4H-SiC (P63mc), Mo on Si's site, 4H polytype, quasi-cubic (k) Si site, charge +1, 1 unpaired electron, no free-carrier scattering, 1e20 defects/cm³
functional: r2SCAN + T-matrix and Boltzmann transport
remark: this method missed its lab check on dopants that give free carriers; the defect's scattering is probably a little low; leaves out scattering by the defect's spin or reorientation; rough, as its electronic state depends on the k-points
mean phonon-defect scattering rate from the force-constant change alone (2 THz): 0.24 ns⁻¹
mean phonon-defect scattering rate from the force-constant change alone (3 THz): 1.3 ns⁻¹
mean phonon-defect scattering rate from the force-constant change alone (4 THz): 4.6 ns⁻¹
mean phonon-defect scattering rate from the force-constant change alone (6 THz): 64 ns⁻¹
mean phonon-defect scattering rate from the force-constant change alone (8 THz): 120 ns⁻¹
mean phonon-defect scattering rate from the force-constant change alone (12 THz): 53 ns⁻¹

IGZO (R3m), $\mathrm{Na_{In}}$, ordered cell, neutral defect density 1e20 cm⁻³
functional: PBEsol (partly with r2SCAN force constants) + T-matrix and Boltzmann transport
remark: the same calculation in r2SCAN missed its lab check; the real, disordered material conducts heat much less well
mean phonon-defect scattering rate from the force-constant change alone (0.5 THz): 0.19 ns⁻¹
mean phonon-defect scattering rate from the force-constant change alone (1 THz): 3.9 ns⁻¹
mean phonon-defect scattering rate from the force-constant change alone (1.5 THz): 30 ns⁻¹
mean phonon-defect scattering rate from the force-constant change alone (2 THz): 97 ns⁻¹
mean phonon-defect scattering rate from the force-constant change alone (3 THz): 120 ns⁻¹
mean phonon-defect scattering rate from the force-constant change alone (4 THz): 100 ns⁻¹